Calculated properties

[HSE06 ΔSCF on r²SCAN+rVV10 geometries] non-crystalline Al₂O₃ carrying 7.2 OH per nm² of surface, surface Al atom (bonded to 4 O, and to N of the adsorbate; 1.0 Å below the adsorbate-free surface's top heavy atom) beside intact adsorbed Ta(NMe2)5, coverage 0.45 per nm² (remark: its lab check passed, but had no case like this; one small patch, and a learned potential made the glass; the surface is metastable, as it has a lower form; partly dissociated, with a bond stretched by over 18%; at best metastable, as a reacted form is lower; a bond of the surface opens): Al 2p3/2 core-level shift with respect to the substrate line = 0.20 eV